rev-vdW-DF2 gives CH3CO adsorbed on Ru(10-15) (remark: this method missed its lab check) a formation energy taking CH4(g), H2O(g) and H2(g) as reference states of 1.11 eV. rev-vdW-DF2 predicts that the reaction Ni(CH3N(CH3)CH2CHN(CH3)CH3)* → Ni* + CH3N(CH3)CH2CHN(CH3)CH3* on Ni-terminated δ-Ni2Si(100) (axes b < a < c) (remark: this method missed its lab check) has an activation energy (Ea) relative to the adsorbed reactant state of 0.76 eV. ωB97M-V//ωB97X-D3(BJ) gives the gas-phase dissociative electron attachment e⁻ + MgHEt → MgH + C2H5⁻ (remark: not checked against measurements) a thermodynamic threshold energy at 0 K of 2.72 eV. PBE0-D3(BJ)//ωB97X-D3(BJ) gives the gas-phase dissociative ionization e⁻ + HfHCl2 → HfHCl + Cl⁺ + 2 e⁻ (remark: not checked against measurements) a thermodynamic threshold energy at 0 K of 18.37 eV. r2SCAN meta-GGA gives vanadium (V, which isn't a vacancy) on Si's site in α-quartz SiO2 (P3221) (net spin 1 μB at charge 0 and 2 μB at charge -1) (remark: such energies were too low in their lab check) a vertical transition energy for radiative electron capture, initial charge state 0 of 1.02 eV, an E_abs for electron photoemission to the conduction band from q = -1 (vertical) of 3.44 eV, a vertical emission energy for radiative hole capture at charge state -1 of 3.16 eV and a vertical optical ionization energy, hole to the valence band, initial charge state 0 of 5.58 eV. ωB97M-V//ωB97X-D3(BJ) gives gaseous Zn(NMe2)⁺ (cation of: (dimethylamido)zinc) a ground-state 2S + 1 value of 3. HSE06 + Boltzmann transport with a constant mean free path gives K2Hg7 (P-3m1) (r2SCAN structure) (remark: the same calculation in r2SCAN missed its lab check) an ordinary low-field Hall coefficient RH for B ∥ a at 295 K (negative for electrons) of -1.45 ×10⁻¹⁰ m³/C, an ordinary Hall resistivity per unit field ρH/B at 295 K for weak B along c (negative for electron-like conduction) of 2.72 ×10⁻¹⁰ m³/C and a direction-averaged initial slope dρ_H/dB of the ordinary Hall resistivity at 295 K (negative if electron-like) of -0.062 ×10⁻¹⁰ m³/C. optB86b-vdW on r2SCAN geometries predicts that Si in solid solution in cubic TaC (Fm-3m, #225) (rich limits set by the pure elements or spontaneous vacancies, ignoring other compounds) (remark: not checked against measurements) has an equilibrium Ea for interstitial diffusion from the ground-state site, Ta-rich of 7.69 eV and an equilibrium Ea for interstitial diffusion from the ground-state site, C-rich of 8.28 eV. DD-PBE0 on r2SCAN+rVV10 geometries gives rutile-structured TiO2 with Ti-site Sn substitution (1 in 8 f.u.) ((110) film clamped to the lattice of RuO2, space group C2/m) (remark: not checked against measurements) a calculated bandgap energy of 3.25 eV. PBEsol Born charges gives the cell's unreacted Si-H bonds (8, held in place) around the step PH3(g) → PH2* + H* (at two bonded surface atoms (bare Si and bare Si)) on otherwise H-terminated Si(110) (1.3 nm² cell) (remark: not checked against measurements; the product may have lower forms; rough, from few k-points) a combined infrared band strength of their stretches following the step, for polarisation normal to the surface of 50 km/mol. scalar-relativistic PBE0 predicts that an isolated C⁰–Sc⁰ atom pair (lowest electronic state found, classical scattering by the repulsive part of the potential, by centre-of-mass energy) (remark: not checked against measurements) has a momentum-transfer cross section at 100 eV of 1.91 Å², a momentum-transfer cross section at 300 eV of 1.10 Å², a momentum-transfer cross section at 1000 eV of 0.468 Å² and a momentum-transfer cross section at 3000 eV of 0.184 Å². unimolecular rate theory on r2SCAN-D4//PBE0-D3(BJ) predicts that gaseous SiH3N(C(CH3)(NCH(CH3)2))(CH(CH3)2) (10 Pa in 100 Pa of N2) (remark: the same calculation in ωB97M-V missed its lab check on main-group rates; faster routes may be missing) has an upper-limit log10 k_tot (k_tot in s⁻¹), single-step unimolecular dissociation, all channels, 100 °C of -15.7, an upper-limit log10 k_tot (k_tot in s⁻¹), single-step unimolecular dissociation, all channels, 200 °C of -9.5, an upper-limit log10 k_tot (k_tot in s⁻¹), single-step unimolecular dissociation, all channels, 300 °C of -5.0, an upper-limit log10 k_tot (k_tot in s⁻¹), single-step unimolecular dissociation, all channels, 400 °C of -1.5 and a lower bound on decomposition temperature T_dec, defined by a total one-step unimolecular rate of 0.01 s⁻¹ of 385 °C. HSE06 on r2SCAN geometries predicts that a Zn atom (bonded to 4 O at 1.85 to 2.09 Å) in melt-quenched amorphous InGaZnO4 (quench rate 3 K/ps) (defect-free, quenched sample 5) (remark: such values missed their lab check; a learned potential made the glass) has a ⁶⁷Zn NMR quadrupolar coupling parameter C_Q of 26.8 MHz. ωB97X-D3(BJ) predicts that gaseous Zn(OiPr)2⁺ (doublet, cation of: diisopropoxozinc) has a Hirshfeld charge on Zn of 0.71 e, a least positive Hirshfeld charge on one isopropoxo ligand of -0.14 e, a most positive Hirshfeld charge on one isopropoxo ligand of 0.44 e, a Hirshfeld spin population ρ_spin(Zn) of 0.02, a lowest Hirshfeld spin population on one isopropoxo ligand of 0.02 and a highest Hirshfeld spin population on one isopropoxo ligand of 0.96. optB88-vdW//r2SCAN+rVV10 predicts that the reaction O-H* + Hf(NMe2)4 → O-Hf(NMe2)3* + HNMe2 (Hf(NMe2)4 = tetrakis(dimethylamido)hafnium) at a full inhibitor layer of butanethiol (bound by BuSH + OH* → C4H9S* + H2O; 2.7 per nm²), less one molecule per cell, on a-TiO2 slab with 4.1 surface OH per nm² (1.46 nm² cell) (remark: not checked against measurements; from a constrained structure, not a true saddle; one patch of a glass that a learned potential made; the true top may be higher) has a ΔETS (vs. separated reactants) of -1.71 eV, an ETS − EIS, with the adsorbed state as initial state (IS) of 0.31 eV and a ΔETS, inhibited minus uninhibited surface, each at its best site of 0.46 eV. HSE06 hybrid DFT gives substitutional iron on the strontium site in cubic SrTiO3 (Pm-3m, #221) a d_min(Fe–O), q = +2 of 1.87 angstrom, an iron displacement from the lattice site in the +2 charge state of 1.11 angstrom, a d_min(Fe–O), q = +1 of 1.94 angstrom, an iron displacement from the lattice site in the +1 charge state of 1.03 angstrom, a d_min(Fe–O), q = 0 of 2.07 angstrom and an iron displacement from the lattice site in the 0 charge state of 0.88 angstrom. DFT (PBEsol) predicts that the perovskite polymorph of GdScO3 ((001) film at +3% biaxial strain, space group Cc, pseudocubic axes a ≤ b, single domain at 0 K and fixed strain) (remark: not checked against measurements) has a lowest principal static dielectric constant of 18.5, an intermediate principal static relative permittivity of 20.3 and a maximum principal static relative permittivity of 22.4. rev-vdW-DF2 gives SiF3CH3(a) → CH3(a) + SiF3(a) at the Si-terminated TaSi2(10-12) surface (remark: this method missed its lab check) an activation energy (Ea) relative to the adsorbed reactant state of 1.64 eV and an Ea,app (from the gas-phase reactant) of 1.33 eV. PBEsol ΔSCF on r2SCAN+rVV10 geometries gives a surface O atom (bonded to H and Ge, and to Hf of the adsorbate; 0.1 Å above the adsorbate-free surface's top heavy atom) beside the adsorbed product of the step O-H* + HfCl4 → O-HfCl3* + HCl on Ge(100)-(2×1), with one OH and one H on each dimer, and every OH on the same side of the row (coverage 0.78 per nm²) (remark: its lab check passed, but had no case like this; the product may have lower forms) a BE(O 1s) relative to E_vac of the surface prior to adsorption (single-line experimental calibration) of 536.95 eV. r2SCAN-D4//ωB97X-D3(BJ) predicts that cleavage of the CuCl–N2 bond in gas-phase CuCl(N2) (remark: not checked against measurements) has a BDE(0 K) of 1.45 eV. DLPNO-CCSD(T)/CBS//B3LYP-D4 plus ωB97M-V/SMD solvation gives H3O⁺-mediated Si–O bond hydrolysis in SiF3–OSi(OH)3 (SiO2 cluster model) in aqueous solution (3 further explicit waters, etchant at 1 mol/L, associative path) (remark: this method missed its lab check; probably too high, as the hydronium must stay beside the bond) a reactant-complex free energy at 25 °C, referenced to the free reactants of 38.4 kJ mol⁻¹, a G(TS1) − G(separated reactants) for Si–O formation at 25 °C of 62.8 kJ mol⁻¹, a Gibbs free energy of the first intermediate (adduct) relative to the separated reactants at 25 °C of 54.0 kJ mol⁻¹, a G(TS2, 2 H transfers) − G(separated reactants) at 25 °C of 72.2 kJ mol⁻¹, a G_rel of intermediate 2 (adduct, 25 °C, reference: reactants at infinite separation) of 69.6 kJ mol⁻¹ and a Gibbs free energy of TS3 (H transfer) relative to the separated reactants at 25 °C of 83.1 kJ mol⁻¹. DFT-LDA predicts that wurtzite Al0.67Sc0.33N with Ga on 16.7% of the cation sites ((0001) film at -2% biaxial strain, one quasi-random Al24Sc16Ga8N48 cell, single domain) (remark: not checked against measurements) has an elastic modulus C11 of 319 GPa, an elastic modulus C12 of 168 GPa, an elastic modulus C13 of 143 GPa, an elastic modulus C33 of 258 GPa and an elastic modulus C44 of 79 GPa. ωB97M-V//ωB97X-D3(BJ) predicts that gaseous MoCl2(NH2)⁺ (triplet, cation of: amidodichloromolybdenum) (remark: the singlet is spin-contaminated, so the true gap is probably about twice this) has a singlet–triplet splitting ΔEST (singlet minus triplet, no ZPE) of 0.27 eV. transition-state theory on r2SCAN+rVV10 gives HfCl4 adsorbed on a full inhibitor layer of butyltrihydroxysilane (bound by Si(nBu)(OH)3 + NH2* → SiC4H11O3* + NH3; 3.4 per nm²) on amorphous Si3N4 with 4.3 NH2 and 4.3 NH per nm² (1.16 nm² cell, gas at 10 Pa) (remark: not checked against measurements; it binds more strongly between the inhibitors; one patch of a glass that a learned potential made; rates may be too high at low temperature; the slab has a lower form; with estimated vibrations) a log10 of the equilibrium fractional coverage by the intact molecule at 250 °C, ignoring reactions of -4.5.